First-principles data

Crystal & Symmetry & Method & Maximum absolute local magnetic moment on Gd (atomic-sphere integration) [Bohr magnetons] & Maximum absolute local magnetic moment on Cr (atomic-sphere integration) [Bohr magnetons] & Maximum absolute local magnetic moment on Ru (atomic-sphere integration) [Bohr magnetons] & Maximum absolute local magnetic moment on O (atomic-sphere integration) [Bohr magnetons] \\
\hline
GdCrRuO6 & Cc & HSE06 hybrid DFT & 6.87 & 1.68 & 1.60 & 0.17 \\